(1 0 0) Y3GaSi3 surface (Imm2, #44), 9.7-Å-thick slab by r²SCAN+SOC -> density of electronic states g(E) within roughly 0.2 eV on either side of the Fermi level 0.590 states/eV per atom
BaZrO3 (R-3c), Sb substituting for Zr, 1 in 6 by r²SCAN+rVV10 -> total magnetization of the cell 1 μ_B, highest spin moment of any atom 0.227 μ_B
(0 0 1) InSnSe3 surface (P-1, #2), 7.2-Å-thick slab by optPBE-vdW -> ionization potential (IP) 5.22 eV
La2Pt3InSi4 (P-4m2, #115), neutral V_Pt defect (5-fold site), 30-atom simulation cell, with respect to the elemental phases by r²SCAN+D3(BJ) (remark: doubtful: it includes the strain energy of another functional's geometry) -> energy of formation 2.91 eV
(1 0 1) Rb2Hg2SnI4 surface (I4/mmm, #139), 6.3-Å-thick slab by PBEsol -> E_vac − E_CBM 3.56 eV
(0 1 0) Ta3W2C5 surface (Immm, #71), 8.8-Å-thick slab by HSE06 -> calculated VBM–CBM gap 0.00 eV
ZnCr2SnO6 (R3, #146), neutral Cr_Sn defect, 40-atom simulation cell by DD-RSH-CAM -> calculated largest spacing between adjacent energy levels near the Fermi level 3.586 eV, calculated HOMO-LUMO energy gap ΔE_HL 3.586 eV, total magnetization of the cell 26 μ_B, highest spin moment of any atom 2.692 μ_B
Fe6GaAl (P4/mmm), Ni substituting for Fe (next to 4 Al and 8 Fe), 8.33% Ni by r2SCAN -> lattice parameter a 3.583 angstrom, cell parameter along the c axis 7.487 angstrom, average nearest-neighbor distance at the 12-coordinate dopant site 2.569 angstrom, relative change in mean atomic volume -0.548 %
Li2TeI6, Sb_Te defect in a sheet, 1 in every 7 substituted by r2SCAN -> ionization potential (IP) 6.29 eV
SnAsSe3 (R3m, #160), two-dimensional structure, number of layers: 2 by N12 -> E_vac − E_F 4.77 eV
PuGa2 (Fd-3m, #227) by TM -> magnetic moment per atom 1.84 μB per atom
LaRu2In2B (P4/mmm, #123), neutral V_Ru defect, 24-atom simulation cell, with respect to the elemental phases by HSE06 (remark: doubtful: it includes the strain energy of another functional's geometry) -> energy of formation 2.19 eV
Hf2Ge (I4/mcm, #140) by HSEsol -> density of electronic states g(E) within roughly 0.4 eV on either side of the Fermi level 0.291 states/eV per atom
Pt2GeSn (Pmmn), (001) surface, 13.7 Å film by r²SCAN+rVV10 (remark: doubtful) -> E_vac − E_F 4.61 eV
CrB-type ScSi, Hf_Sc defect, 1 in every 14 substituted by r2SCAN -> density of electronic states g(E) within roughly 0.4 eV on either side of the Fermi level 0.476 states/eV per atom
Mg4BeZnS4Se2 (Amm2) by PET-OMat-S+D3(BJ) (machine-learned potential) -> maximum phonon frequency at Γ (simulation cell) 373.8 cm⁻¹
In3AlAsSb3 (P3m1, #156), S_As defect, 1 in every 4 substituted by HSE06 -> ΔE_sub 0.16 eV
Mo2CoNiSi2 (R3m, #160), Sn_Si defect (4-fold site), 1 in every 8 substituted by r2SCAN -> lattice parameter a 3.896 angstrom, cell parameter along the c axis 19.82 angstrom, average nearest-neighbor distance at the 4-coordinate dopant site 2.510 angstrom, relative change in mean atomic volume 2.705 %
HgZn3Se2Te2 (R3m, #160), In_Zn defect (site 2 of 3), 1 in every 12 substituted by r2SCAN -> lattice parameter a 4.283 angstrom, cell parameter along the c axis 42.09 angstrom, average nearest-neighbor distance at the 4-coordinate dopant site 2.769 angstrom, relative change in mean atomic volume 2.465 %
(10-10) CaAuSb surface (P6_3mc, #186), 16.1-Å-thick slab by r2SCAN -> average nearest-neighbor distance 2.828 angstrom, film thickness measured between the outermost atomic centers 14.87 angstrom, separation of the closest pair of atoms 2.659 angstrom
CaS2C2O6F6 (R-3, #148), two-dimensional structure, number of layers: 2 by LDA -> directionally averaged hole effective mass (harmonic mean) 2.463 mₑ
Ti2NbMn3 (P4/mmm, #123), neutral V_Ti defect, 24-atom simulation cell by r2SCAN (remark: doubtful) -> density of electronic states g(E) within roughly 0.4 eV on either side of the Fermi level 0.773 states/eV per atom, spin polarization ratio near the Fermi energy -46.39 %, total magnetization of the cell 11.93 μ_B, highest spin moment of any atom 3.142 μ_B
Zr2Sn2S7Se (Pm, #6), two-dimensional structure, 1-layer slab by rVV10 -> electron effective mass 0.63 mₑ
Fe2Rh6B (Fm-3m, #225) by PBEsol -> mean atomic volume 12.8 Å3/atom
2H-WS2 (P6_3/mmc, #194), Se_S defect, 1 in every 16 substituted by rVV10 -> ΔE_sub 0.68 eV
(0001) SnNi2Se3 surface (P-3m1, #164), 5.1-Å-thick slab by r²SCAN-L -> E_vac − E_F 4.13 eV
HgZnSSe (P222_1, #17) by r2SCAN -> calculated largest spacing between adjacent energy levels near the Fermi level 0.589 eV, calculated HOMO-LUMO energy gap ΔE_HL 0.589 eV
Y3Zn2Ga, film with its surfaces parallel to the (110) planes, thickness ≈ 8 Å by HSEsol -> calculated VBM–CBM gap 0.00 eV
(1 1 0) Rh3Cu7 surface (C2/m, #12), 3.5-Å-thick slab by HISS -> calculated VBM–CBM gap 0.00 eV
NaSr3Sb2H (Immm), (100) surface, 11.8 Å film by r2SCAN -> E_vac − E_F 3.28 eV
TiTaNbMo6 (P312) by r2SCAN -> formation energy -0.11 eV atom⁻¹
(0 1 0) SnPtO4 surface (Cmmm, #65), 13.2-Å-thick slab by optB88-vdW (remark: doubtful) -> E_vac − E_F 6.36 eV